DFT (PBEsol) gives intermetallic Pd5Al3 in Pbam ((010) biaxial strain, ε = -3%) a N(E) within ~0.4 eV of EF of 0.286 states/eV per atom, a strain energy of 25.58 meV/atom and a mean biaxial stress (tension positive) of -9.880 GPa. DFT (LDA) predicts that AlB2As3 in P-3m1 has a N(E) within ~0.4 eV of EF of 0.337 states/eV per atom.